[PBE] Ba2ZrTiO6 [Pmm2], +1% biaxial strain in the (001) plane: maximum first-shell bond length around titanium = 2.097 Å, perpendicular strain ε⊥ along the (001) normal = -0.769 %
[r2SCAN] Cd3Zn3As4 [P-42m, no. 111]: volume = 23 Å³/atom
[SevenNet-0 (machine-learned potential)] Pb3HfZr2O9 [Cmmm, no. 65] (remark: without LO-TO splitting): highest-frequency Γ mode without LO–TO splitting = 785 cm-1
[PBEsol] V4Al2CO [P-3m1, no. 164]: density of states at the Fermi level = 0.607 states/eV per atom